HSE06 on r²SCAN geometries gives an O atom (bonded to 1 In, 1 Ga and 2 Zn; 2.81 Å from the defect) at an O vacancy holding one H (charge -1; as H on metal; the missing O was bonded to 1 In and 3 Zn; nearest metals In at 1.4 Å, Zn at 2.2 Å, Zn at 2.4 Å, Zn at 3.0 Å and In at 3.2 Å) in InGaZnO<sub>4</sub> in the amorphous state (remark: such values missed their lab check; a learned potential made the glass; metals trap two of the electrons, and in HSE06 such forms are almost never as stable as charge +1; includes a lasting rearrangement of the glass) a quadrupole coupling C_Q of ¹⁷O of -3.33 MHz.